First-principles data

Formula; Symmetry; Theory; Bulk modulus B [GPa]
La2Cu2Ag; No. 127; r2SCAN meta-GGA; 60
Ga2GeS; No. 122; r2SCAN meta-GGA; 65
Ca2CuZn2P3; No. 194; r2SCAN meta-GGA; 77
V5C2; No. 15; DFT (PBEsol); 268
Y4As3; No. 166; r2SCAN meta-GGA; 65
CaTi2O5; No. 59; r2SCAN meta-GGA; 73
Li5Tl2; No. 166; r2SCAN meta-GGA; 26
CrCoB3; No. 63; r2SCAN meta-GGA; 259